Calculations on Y on Si's site in alpha-quartz SiO2 (P3221) (charge +1, spin 1, about C1 symmetry) with PBEsol on HSE06 geometries (remark: a lower, rearranged state exists) yield a total spin population on the O atoms of 2.01 electrons, a total spin population on the Si atoms of 0.00 electrons and a total spin population on the Y atoms of -0.01 electrons.
Calculations on a tin dopant on a titanium site (Sn_{Ti}) in anatase TiO2 (defect charge +1, electron spin 1/2, point symmetry close to C_2v) with DFT-HSE06 yield a total spin population on the O atoms of 1.06 electrons, a total spin population on the Sn atoms of 0.00 electrons and a total spin population on the Ti atoms of -0.05 electrons.
With PBEsol on HSE06 geometries, we obtain for the vacancy–vacancy complex (V_{O}–V_{O}) in monoclinic ZrO2 (net charge +1, electron spin 1/2, host O sites with 4 bonds to Zr averaging 2.21 Å and 3 averaging 2.09 Å, symmetry close to C1) a total spin population on the O atoms of 0.32 electrons and a total spin population on the Zr atoms of 0.68 electrons.
With PBEsol on HSE06 geometries, we obtain for a ruthenium dopant on a zinc site (Ru_{Zn}) in B4 ZnO (charge state +3, total spin 1/2, point group approx. Cs) a total spin population on the O atoms of 0.34 electrons, a total spin population on the Ru atoms of 0.61 electrons and a total spin population on the Zn atoms of 0.05 electrons.
Calculations on a titanium dopant on a tin site (Ti_{Sn}) in rutile SnO2 (No. 136) (defect charge +1, electron spin 1/2, point symmetry close to C_2v) with PBEsol on HSE06 geometries yield a total spin population on the O atoms of 1.05 electrons, a total spin population on the Sn atoms of -0.03 electrons and a total spin population on the Ti atoms of -0.02 electrons.
With PBEsol on HSE06 geometries, we obtain for the sulfur–oxygen complex (S_{Si}–O_{i}) in diamond cubic Si (q = +1, S = 1/2, approximately C1 symmetry) a total spin population on the O atoms of 0.01 electrons, a total spin population on the S atoms of 0.05 electrons and a total spin population on the Si atoms of 0.94 electrons.